{"formula": "BaCu2O2", "sg": "I41/amd", "case": "+2% uniaxial strain along [100]", "xc": "optB88-vdW", "hole effective mass mh* harmonically averaged over directions [m_e]": 0.913}